First-principles data

La6Pd2Sn (space group Immm) by r²SCAN → formation enthalpy -0.6 eV/atom
Au2MnAl (space group Fm-3m) by r²SCAN → formation enthalpy -0.4 eV/atom
Cs8Au4HBr3 (space group R-3m) by r2SCAN+rVV10 → formation enthalpy -0.9 eV/atom
K3PH6 (space group Cmc2_1) by r²SCAN → formation enthalpy -0.2 eV/atom